Calculated properties

Formula  Case  Method  Remark  Distance covered in the barrier-crossing hop [Å]  Maximum host-atom displacement between the endpoints of the migration step [Å]  Saddle-point energy of that single hop relative to its higher-energy endpoint (lower-precision settings) [eV]  E_m of that single hop from its lower-energy site (coarser settings) [eV]
vitreous Al2SiO5  one Kr atom, at one cell's bottleneck, in a ring of 3 Al, 3 Si and 6 O atoms, centred 2.19 Å from the nearest atom of the undisturbed glass, closest contact Kr to O 2.56 Å  r2SCAN+rVV10  a learned potential made the glass; bonds of the glass change  6.4  1.1  0.62  2.38
Si30B8O72 model of borosilicate glass with four B for every 15 Si  one He atom, at one cell's bottleneck, in a ring of 8 Si and 8 O atoms, centred 2.14 Å from the nearest atom of the undisturbed glass, closest contact He to O 2.36 Å  r2SCAN+rVV10  the glass is a bond-switching model  6.0  0.1  0.21  0.25
vitreous MgAl2O4  one Kr atom, at one cell's bottleneck, in a ring of 5 Al and 5 O atoms, centred 1.59 Å from the nearest atom of the undisturbed glass, closest contact Kr to O 2.54 Å  r2SCAN+rVV10  a learned potential made the glass; bonds of the glass change; a lower path may be missing; the top is approximate, as no saddle converged  4.2  0.9  1.31  1.98
a-SiC:H with 42 at.% H (modeled as Si40C44H60)  one Xe atom, at one cell's bottleneck, in a ring of 9 Si and 9 C atoms, centred 1.31 Å from the nearest atom of the undisturbed glass, closest contact Xe to H 2.27 Å  r2SCAN+rVV10  the glass is a bond-switching model  4.8  2.9  2.14  2.77